Computed values

* alpha-quartz SiO₂ in P3₂21, #154, complex of Ga at the Si position and Zr at the Si position, charge 0, spin 1/2, about C1 symmetry, nucleus: Si with 4 O at 1.61 to 1.63 Å, 3.21 Å from the atom with the most spin: r2SCAN on HSE06 geometries (remark: HSE06, which gave the structure, may spread the hole too far; the isotropic part lacks core polarization) isotropic ²⁹Si hyperfine coupling a 0.63 MHz, axial ²⁹Si hyperfine coupling b (A∥ = a + 2b) -0.39 MHz
* Si, complex of a substitutional Au impurity and a substitutional Sb impurity, charge -1, spin 1/2, about Cs symmetry, nucleus: Si with 3 Si at 2.32 to 2.37 Å and 1 Au at 2.37 Å, 2.37 Å from the atom with the most spin, mean of 2 alike: PBEsol on HSE06 geometries (remark: the isotropic part lacks core polarization) isotropic ²⁹Si hyperfine coupling a -69.3 MHz, axial ²⁹Si hyperfine coupling b (A∥ = a + 2b) -16.7 MHz
* 3C-SiC, complex of Al at the Si position and a vacant C site, 3C polytype, charge 0, spin 1/2, about Cs symmetry, nucleus: Si with 4 C at 1.87 to 1.89 Å, 3.02 Å from the atom with the most spin, mean of 2 alike: r2SCAN on HSE06 geometries (remark: the isotropic part lacks core polarization) isotropic ²⁹Si hyperfine coupling a -23.2 MHz, axial ²⁹Si hyperfine coupling b (A∥ = a + 2b) -2.10 MHz
* sinoite (Si₂N₂O), complex of C at the N position and a N-on-O antisite defect, charge +1, spin 1/2, about C1 symmetry, nucleus: Si with 4 N at 1.69 to 1.87 Å, 1.87 Å from the atom with the most spin: DD-PBE0 on HSE06 geometries (remark: the isotropic part lacks core polarization) isotropic ²⁹Si hyperfine coupling a 15.7 MHz, axial ²⁹Si hyperfine coupling b (A∥ = a + 2b) -0.66 MHz
* HfSiO4 in I41/amd, Ti on Hf's site next to a vacancy of Si, charge -3, spin 1/2, about Cs symmetry, nucleus: Si with 4 O at 1.62 to 1.63 Å, 3.72 Å from the atom with the most spin: DFT-HSE06 (remark: the isotropic part lacks core polarization) isotropic ²⁹Si hyperfine coupling a -26.8 MHz, axial ²⁹Si hyperfine coupling b (A∥ = a + 2b) -2.92 MHz
* zinc-blende Si₀.₅Ge₀.₅, Mn in an interstitial position, an ordered alloy, charge 0, spin 3/2, about C3v symmetry, nucleus: Si with 4 Ge at 2.39 to 2.48 Å and 1 Mn at 2.45 Å, 2.45 Å from the atom with the most spin, mean of 3 alike: DD-PBE0 on HSE06 geometries (remark: the ground state is unsure; the isotropic part lacks core polarization) isotropic ²⁹Si hyperfine coupling a 20.4 MHz, axial ²⁹Si hyperfine coupling b (A∥ = a + 2b) 1.59 MHz